tetragonal Pt2Ru in I4/mmm, #139 | DFT-PBEsol | density of states within about 0.2 eV of the Fermi level: 1.346 states/eV per atom | mean Fermi velocity: 4.144 10⁵ m/s | Drude plasma energy (mean over directions): 7.434 eV | Drude plasma energy (in the basal plane): 7.876 eV | Drude plasma energy (along c): 6.458 eV | resistivity times mean free path, ρλ (mean over directions): 4.613 10⁻¹⁶ Ω m²
Sr2GeO4 in I4/mmm, +0.5% biaxial strain in the (001) plane | PET-MAD-S 1.6 (machine-learned potential) | energy relative to the unstrained cell: 0.433 meV/atom | mean in-plane stress, positive in tension: 1.054 GPa